First-principles data

| crystal | space group | system | functional | remark | result |
|---|---|---|---|---|---|
| Sn₂Se₃Te | Pm | neutral Se on the Te site (SeTe), 24 atoms per supercell, pure elements as reference | r2SCAN+D3(BJ)-ATM | - | defect formation energy -0.6 eV |
| Hf2Ni2Zn3 | C2/m | (100) surface, 8.2 Å film | HSE06 | - | calculated band gap 0.0 eV |
| MnAgLi₂Cl₆ | P1 | - | PBEsol+DMFT | - | largest lasting moment of a d shell in the paramagnet 4.183 μB; largest instantaneous moment of a d shell 4.267 μB |
| NbScSi(100) surface | P4/nmm | 5.8 Å thin film | r2SCAN | doubtful | density of states within about 0.2 eV of the Fermi level 1.131 states/eV per atom |
| NiAu₆Nb | P4/mmm | - | LDA | - | density of states within about 0.4 eV of the Fermi level 1.205 states/eV per atom; largest spin moment on one atom 0.000 μB |
| Au₂Zr | - | thin (100)-oriented layer, ~7 Å thick, outermost Au replaced by Ag | HSE06 | - | work function 3.7 eV |
| Sn₃Ti₂Se₁₀ | P1̄ | substitutional Bi on the Se site (BiSe) (site 2 of 5), 1/20 substitution | rVV10 | - | lattice constant a 3.768 Å; lattice constant b 9.020 Å; lattice constant c 12.65 Å; change in volume per atom 5.672 % |
| Ni₃FeP₂ | C2/c | - | HSE06 | - | density of states within about 0.4 eV of the Fermi level 0.228 states/eV per atom |
| In₂SrBa₂As₄ | P1̄ | substitutional Sb on the As site (SbAs) (3-fold site), 1/16 substitution | optPBE-vdW | doubtful: it includes the strain energy of another functional's geometry | substitution energy 0.3 eV |
| Co₃MoSi₃Ge | P1 | - | WC | - | density of states within about 0.4 eV of the Fermi level 0.789 states/eV per atom |
| In₂Ag₄Au₃(001) surface | C2/m | 8.2 Å thin film | r2SCAN | - | work function 4.5 eV |
| Pd3PtGe2 | C2/c | (001) surface, 3.8 Å film | PBEsol | - | density of states within about 0.2 eV of the Fermi level 0.399 states/eV per atom |
| Ag4InBi | F-43m | - | r2SCAN | - | lattice constant a 7.956 Å |
| PtSiS(100) surface | Pca2₁ | 5.8 Å thin film | PBEsol | - | ionization potential 5.8 eV |
| Ti₃CN₂ | Cmcm | - | N12 | doubtful: it includes the strain energy of another functional's geometry | energy of formation -1.4 eV per atom |
| delafossite InAgO₂ | R3̄m | substitutional Hg on the In site (HgIn), 1/7 substitution | LDA | - | calculated gap between filled and empty levels 0.000 eV |